First-principles data

According to r2SCAN meta-GGA, Sr2RhIrO8 (P-1) has an elastic stiffness constant C$_{11}$ of 74.6 GPa, an elastic stiffness constant C$_{12}$ of 48.4 GPa, an elastic stiffness constant C$_{13}$ of 49.3 GPa, an elastic stiffness constant C$_{22}$ of 211 GPa, an elastic stiffness constant C$_{23}$ of 50.9 GPa and an elastic stiffness constant C$_{33}$ of 127 GPa.